Computed values

Compound & Space group & Case & observed & Functional & Result \\
\hline
C15 ZrV2 & Fd-3m & under biaxial strain of +2.4% in the (001) plane, other dimensions fixed & - & GGA-PBEsol & lowest Γ-point phonon frequency excluding acoustic modes (imaginary reported as negative) 60.17 cm^-1 \\
GeS (germanium monosulfide) & - & atomically thin sheet, at the lattice parameters of GeSe & - & GGA-PBE & lowest Γ-point phonon frequency excluding acoustic modes (imaginary reported as negative) 79.31 cm^-1 \\
Hg4Se3S & P-43m & - & - & PET-OMat-S (machine-learned potential) & lowest Γ-point phonon frequency excluding acoustic modes (imaginary reported as negative) 20.43 cm^-1 \\
tetragonal perovskite potassium niobate & - & +2.25% (001) biaxial strain & unstrained KNbO3 (Amm2): electronic permittivity = 4.69, refractive index = 2.3 & DFT-LDA & lowest Γ-point phonon frequency excluding acoustic modes (imaginary reported as negative) -248.1 cm^-1; relative permittivity εr (electronic contribution, averaged over directions) 6.443; static refractive index n(0) averaged over directions 2.538 \\